First-principles data

- a-GaZnO (Ga:Zn = 1:5), Zn atom (bonded to 4 O; 3.39 Å from the defect) at an O vacancy (charge +2; the missing O was bonded to 4 Zn; nearest metals Zn at 2.1 Å, Zn at 2.4 Å, Zn at 2.5 Å, Zn at 2.5 Å and Zn at 3.0 Å): r²SCAN (remark: not checked against measurements; a learned potential made the glass; without the cell's charged background, about 0.2 eV higher per unit of positive charge; with the core hole its sign may differ) initial-state contribution to the Zn 1s binding energy shift from the average over Zn atoms in the defect-free film 0.10 eV, initial-state zinc 1s core-electron binding energy minus that of the same atom without the defect 0.04 eV
- amorphous Ga-Zn oxide (Ga:Zn = 1:1), Zn atom (neighbours O at 1.93, 1.98, 2.23 and 2.36 Å; H at 1.69 Å; nearest metal Zn at 2.74 Å; 1.69 Å from the defect) at interstitial H (charge -1; as H on metal; nearest metals Zn at 1.7 Å, Zn at 1.7 Å, Zn at 2.8 Å, Zn at 3.1 Å and Ga at 3.2 Å): r²SCAN (remark: not checked against measurements; a learned potential made the glass; usually not the lowest form at this charge; without the cell's charged background, about 0.2 eV higher per unit of positive charge; with the core hole its sign may differ) initial-state contribution to the Zn 1s binding energy shift from the average over Zn atoms in the defect-free film 0.20 eV, initial-state zinc 1s core-electron binding energy minus that of the same atom without the defect -0.17 eV
- a-InZnO (In:Zn = 1:5), Zn atom (bonded to 5 O; 3.95 Å from the defect) at an O vacancy holding one H (charge -1; as H on metal; the missing O was bonded to 1 In and 3 Zn; nearest metals Zn at 1.9 Å, Zn at 2.0 Å, Zn at 2.1 Å, In at 2.6 Å and Zn at 3.1 Å): r²SCAN (remark: not checked against measurements; a learned potential made the glass; metals trap two of the electrons, and in HSE06 such forms are almost never as stable as charge +1; without the cell's charged background, about 0.2 eV higher per unit of positive charge; with the core hole its sign may differ) initial-state contribution to the Zn 1s binding energy shift from the average over Zn atoms in the defect-free film -0.51 eV, initial-state zinc 1s core-electron binding energy minus that of the same atom without the defect -0.10 eV
- non-crystalline InGaZnO4 formed by cooling at 270 kelvin per picosecond, Zn atom (bonded to 4 O; 1.78 Å from the defect) at an O vacancy with one H 4.0 Å away (charge +1; as H on metal; the missing O was bonded to 1 In and 2 Zn; the metals nearest to the vacant site are Zn at 1.8 Å, In at 2.2 Å, Zn at 2.3 Å, In at 2.8 Å and Ga at 3.1 Å): r²SCAN (remark: not checked against measurements; a learned potential made the glass; includes a lasting rearrangement of the glass; without the cell's charged background, about 0.2 eV higher per unit of positive charge; with the core hole its sign may differ) initial-state contribution to the Zn 1s binding energy shift from the average over Zn atoms in the defect-free film 0.45 eV, initial-state zinc 1s core-electron binding energy minus that of the same atom without the defect 0.23 eV
- amorphous In-Ga-Zn oxide (In:Ga:Zn = 3:1:1), Zn atom (bonded to 3 O; to 4 O without the defect; 3.44 Å from the defect) at an O vacancy holding two H (charge +2; as one H on metal and a hydroxyl; the missing O was bonded to 2 In and 1 Ga; nearest metals Ga at 1.7 Å, In at 2.3 Å, In at 2.9 Å, In at 3.3 Å and Zn at 3.4 Å): r²SCAN (remark: not checked against measurements; a learned potential made the glass; includes a lasting rearrangement of the glass; without the cell's charged background, about 0.2 eV higher per unit of positive charge; with the core hole its sign may differ) initial-state contribution to the Zn 1s binding energy shift from the average over Zn atoms in the defect-free film 0.68 eV, initial-state zinc 1s core-electron binding energy minus that of the same atom without the defect 0.35 eV
- amorphous indium gallium zinc oxide with an atomic ratio of In:Ga:Zn = 2:3:1, Zn atom (bonded to 4 O; 3.63 Å from the defect) at interstitial H (charge -1; as H on metal; nearest metals Ga at 1.7 Å, Zn at 1.7 Å, Ga at 2.5 Å, In at 3.5 Å and In at 3.6 Å): r²SCAN (remark: not checked against measurements; a learned potential made the glass; usually not the lowest form at this charge; includes a lasting rearrangement of the glass; without the cell's charged background, about 0.2 eV higher per unit of positive charge; with the core hole its sign may differ) initial-state contribution to the Zn 1s binding energy shift from the average over Zn atoms in the defect-free film -0.10 eV, initial-state zinc 1s core-electron binding energy minus that of the same atom without the defect 0.07 eV
- amorphous indium gallium zinc oxide with an atomic ratio of In:Ga:Zn = 5:1:3, Zn atom (bonded to 4 O; 3.51 Å from the defect) at an O vacancy with one H 2.5 Å away (charge -1; as H on metal; the missing O was bonded to 2 In, 1 Ga and 1 Zn; the metals nearest to the vacant site are In at 1.8 Å, In at 1.9 Å, In at 2.7 Å, In at 3.3 Å and Ga at 3.6 Å): r²SCAN (remark: not checked against measurements; a learned potential made the glass; it may ionize in a larger cell; metals trap two of the electrons, and in HSE06 such forms are almost never as stable as charge +1; without the cell's charged background, about 0.2 eV higher per unit of positive charge; with the core hole its sign may differ) initial-state contribution to the Zn 1s binding energy shift from the average over Zn atoms in the defect-free film 0.14 eV, initial-state zinc 1s core-electron binding energy minus that of the same atom without the defect 0.05 eV
- amorphous indium gallium zinc oxide with an atomic ratio of In:Ga:Zn = 1:1:2, Zn atom (bonded to 4 O; 3.25 Å from the defect) at interstitial H (charge -1; as a hydroxyl; nearest metals Ga at 2.3 Å, Ga at 2.4 Å, In at 2.8 Å, In at 2.8 Å and Zn at 2.9 Å): r²SCAN (remark: not checked against measurements; a learned potential made the glass; it may ionize in a larger cell; metals trap two of the electrons, and in HSE06 such forms are almost never as stable as charge +1; includes a lasting rearrangement of the glass; without the cell's charged background, about 0.2 eV higher per unit of positive charge; with the core hole its sign may differ) initial-state contribution to the Zn 1s binding energy shift from the average over Zn atoms in the defect-free film 0.31 eV, initial-state zinc 1s core-electron binding energy minus that of the same atom without the defect -0.18 eV
- amorphous indium gallium zinc oxide with an atomic ratio of In:Ga:Zn = 2:1:3, Zn atom (neighbours O at 1.92, 1.93 and 2.04 Å; H at 1.69 Å; nearest metal In at 2.76 Å; 1.69 Å from the defect) at an O vacancy holding one H (charge +1; as H on metal; the missing O was bonded to 1 In, 1 Ga and 1 Zn; nearest metals Zn at 1.9 Å, In at 2.2 Å, In at 3.0 Å, Zn at 3.1 Å and Zn at 3.1 Å): r²SCAN (remark: not checked against measurements; a learned potential made the glass; includes a lasting rearrangement of the glass; without the cell's charged background, about 0.2 eV higher per unit of positive charge; with the core hole its sign may differ) initial-state contribution to the Zn 1s binding energy shift from the average over Zn atoms in the defect-free film 0.41 eV, initial-state zinc 1s core-electron binding energy minus that of the same atom without the defect 0.52 eV
- amorphous indium gallium zinc oxide with an atomic ratio of In:Ga:Zn = 1:1:4, Zn atom (bonded to 4 O; 3.89 Å from the defect) (the lower in shift of 2 such) at an O vacancy with one H 4.2 Å away (charge -1; as H on metal; the missing O was bonded to 1 In and 3 Zn; the metals nearest to the vacant site are Ga at 1.5 Å, In at 1.8 Å, Zn at 2.5 Å, Zn at 2.6 Å and Zn at 3.3 Å): r²SCAN (remark: not checked against measurements; a learned potential made the glass; metals trap two of the electrons, and in HSE06 such forms are almost never as stable as charge +1; without the cell's charged background, about 0.2 eV higher per unit of positive charge; with the core hole its sign may differ) initial-state contribution to the Zn 1s binding energy shift from the average over Zn atoms in the defect-free film -0.07 eV, initial-state zinc 1s core-electron binding energy minus that of the same atom without the defect 0.01 eV
- a-GaZnO (Ga:Zn = 2:1), Zn atom (bonded to 4 O; 3.72 Å from the defect) at interstitial H (charge -1; as a hydroxyl; nearest metals Ga at 2.4 Å, Ga at 2.4 Å, Ga at 2.6 Å, Ga at 2.9 Å and Ga at 3.0 Å): r²SCAN (remark: not checked against measurements; a learned potential made the glass; metals trap two of the electrons; includes a lasting rearrangement of the glass; without the cell's charged background, about 0.2 eV higher per unit of positive charge; with the core hole its sign may differ) initial-state contribution to the Zn 1s binding energy shift from the average over Zn atoms in the defect-free film 0.08 eV, initial-state zinc 1s core-electron binding energy minus that of the same atom without the defect 0.20 eV
- a-InZnO (In:Zn = 1:3), Zn atom (neighbours O at 1.94, 2.02 and 2.06 Å; H at 1.74 Å; nearest metal Zn at 2.75 Å; 1.74 Å from the defect) at an O vacancy holding one H (charge -1; as H on metal; the missing O was bonded to 1 In and 3 Zn; nearest metals Zn at 1.9 Å, Zn at 2.1 Å, Zn at 2.1 Å, In at 2.2 Å and Zn at 3.1 Å): r²SCAN (remark: not checked against measurements; a learned potential made the glass; it may ionize in a larger cell; metals trap two of the electrons, and in HSE06 such forms are almost never as stable as charge +1; without the cell's charged background, about 0.2 eV higher per unit of positive charge; with the core hole its sign may differ) initial-state contribution to the Zn 1s binding energy shift from the average over Zn atoms in the defect-free film 0.41 eV, initial-state zinc 1s core-electron binding energy minus that of the same atom without the defect 0.57 eV
- a-GaZnO (Ga:Zn = 1:2), Zn atom (bonded to 4 O; 3.11 Å from the defect) at an O vacancy (charge +2; the missing O was bonded to 1 Ga and 3 Zn; nearest metals Ga at 1.8 Å, Zn at 2.2 Å, Zn at 2.3 Å, Zn at 2.3 Å and Zn at 3.1 Å): r²SCAN (remark: not checked against measurements; a learned potential made the glass; without the cell's charged background, about 0.2 eV higher per unit of positive charge; with the core hole its sign may differ) initial-state contribution to the Zn 1s binding energy shift from the average over Zn atoms in the defect-free film -0.46 eV, initial-state zinc 1s core-electron binding energy minus that of the same atom without the defect 0.20 eV
- a-InZnO (In:Zn = 2:1), Zn atom (neighbours O at 2.03, 2.07, 2.19 and 2.21 Å; H at 1.65 Å; nearest metal Zn at 3.07 Å; 1.65 Å from the defect) at two interstitial H from a split H2 (charge 0; as one H on metal and a hydroxyl; the metals nearest to either H are Zn at 1.6 Å, Zn at 2.4 Å, In at 2.5 Å, Zn at 2.6 Å and In at 2.7 Å): r²SCAN (remark: not checked against measurements; a learned potential made the glass; with the core hole its sign may differ) initial-state contribution to the Zn 1s binding energy shift from the average over Zn atoms in the defect-free film 0.27 eV, initial-state zinc 1s core-electron binding energy minus that of the same atom without the defect -0.01 eV
- amorphous indium gallium zinc oxide with an atomic ratio of In:Ga:Zn = 1:3:6, Zn atom (bonded to 3 O and 1 H; to 4 O without the defect; 2.03 Å from the defect) at an O vacancy holding one H (charge +1; as H on metal; the missing O was bonded to 1 Ga and 3 Zn; nearest metals Ga at 1.8 Å, Zn at 2.0 Å, Zn at 2.3 Å, Zn at 2.8 Å and Ga at 3.4 Å): r²SCAN (remark: not checked against measurements; a learned potential made the glass; without the cell's charged background, about 0.2 eV higher per unit of positive charge; with the core hole its sign may differ) initial-state contribution to the Zn 1s binding energy shift from the average over Zn atoms in the defect-free film 0.66 eV, initial-state zinc 1s core-electron binding energy minus that of the same atom without the defect 0.68 eV